1. 4H-carborundum, point defect F_C, 4H polytype, hexagonal (h) C site, charge -1, F relaxed off the site, no free-carrier scattering, averaged over directions: r²SCAN + T-matrix and Boltzmann transport (remark: this method missed its lab check on dopants that give free carriers; the defect's scattering is probably a little low) defect concentration at which κ_latt(300 K) is 10% below its defect-free value 2.6e+18 per cm³, defect concentration at which κ_latt(300 K) is 50% below its defect-free value 4.6e+19 per cm³